DFT results

Task: estimate the DFT-HSE06 result for a germanium–manganese defect pair (Ge_Ga–Mn_Ga) in GaN (charge 0, spin 5/2, about C1 symmetry, nucleus: Ga with 4 N at 1.91 to 1.96 Å, 3.18 Å from the atom with the most spin, the lower in isotropic coupling's size of 2 such) (remark: the isotropic part lacks core polarization).
Answer: ⁶⁹Ga isotropic hyperfine coupling 8.45 MHz and axial hyperfine coupling constant b of ⁶⁹Ga (with A∥ = a + 2b) 0.64 MHz

Task: estimate the r²SCAN on HSE06 geometries result for a palladium atom occupying a gallium lattice site (Pd_Ga) in GaAs (charge 0, spin 3/2, about Td symmetry, nucleus: Ga with 4 As at 2.45 Å, 6.92 Å from the atom with the most spin, mean of 12 alike) (remark: the ground state is unsure; the isotropic part lacks core polarization; in a test radical the isotropic part was over 25% off the all-electron value).
Answer: ⁶⁹Ga isotropic hyperfine coupling 0.88 MHz and axial hyperfine coupling constant b of ⁶⁹Ga (with A∥ = a + 2b) 0.19 MHz

Task: estimate the DFT-HSE06 result for a vanadium atom occupying a gallium lattice site in β-Ga2O3 (charge +1, spin 1/2, on the Ga site with 6 O at a mean 2.00 Å, about Cs symmetry, nucleus: Ga with 4 O at 1.82 to 1.89 Å, 3.34 Å from the atom with the most spin, mean of 2 alike) (remark: the isotropic part lacks core polarization).
Answer: ⁶⁹Ga isotropic hyperfine coupling 5.41 MHz and axial hyperfine coupling constant b of ⁶⁹Ga (with A∥ = a + 2b) 0.40 MHz

Task: estimate the PBEsol on HSE06 geometries result for O on P's site next to interstitial H in zinc-blende GaP (space group F-43m) (charge +1, spin 1/2, about Cs symmetry, nucleus: Ga with 4 P at 2.36 Å, 3.74 Å from the atom with the most spin) (remark: this charge is never the stable one; the isotropic part lacks core polarization).
Answer: ⁶⁹Ga isotropic hyperfine coupling 75.0 MHz and axial hyperfine coupling constant b of ⁶⁹Ga (with A∥ = a + 2b) 4.52 MHz

Q: What does r²SCAN on HSE06 geometries give for Ga on Zr's site next to Ge on Zr's site in monoclinic ZrO2 (space group P21/c) (charge 0, spin 1/2, about C1 symmetry, nucleus: Ga with 4 O at 1.89 to 1.94 Å, part of the defect, 2.46 Å from the atom with the most spin) (remark: a lower, rearranged state exists; the isotropic part lacks core polarization; in a test radical the isotropic part was over 25% off the all-electron value)?
A: The ⁶⁹Ga isotropic hyperfine coupling is -64.3 MHz and the axial hyperfine coupling constant b of ⁶⁹Ga (with A∥ = a + 2b) is -1.50 MHz.

Task: estimate the r²SCAN on HSE06 geometries result for a gallium–lithium defect pair (Ga_Zn–Li_Zn) in InGaZnO4 (space group P2/m, monoclinic) (Ga and Zn ordered in rows, charge +1, spin 1/2, about C1 symmetry, nucleus: Ga with 5 O at 1.87 to 2.12 Å, 1.92 Å from the atom with the most spin) (remark: the isotropic part lacks core polarization; in a test radical the isotropic part was over 25% off the all-electron value).
Answer: ⁶⁹Ga isotropic hyperfine coupling -78.7 MHz and axial hyperfine coupling constant b of ⁶⁹Ga (with A∥ = a + 2b) -1.46 MHz

Q: What does PBEsol on HSE06 geometries give for a gallium–copper defect pair (Ga_Al–Cu_i) in alpha-Al2O3 (charge +3, spin 1, about C1 symmetry, nucleus: Ga with 6 O at 1.85 to 2.20 Å, part of the defect, 3.78 Å from the atom with the most spin) (remark: the isotropic part lacks core polarization)?
A: The ⁶⁹Ga isotropic hyperfine coupling is 0.03 MHz and the axial hyperfine coupling constant b of ⁶⁹Ga (with A∥ = a + 2b) is 0.95 MHz.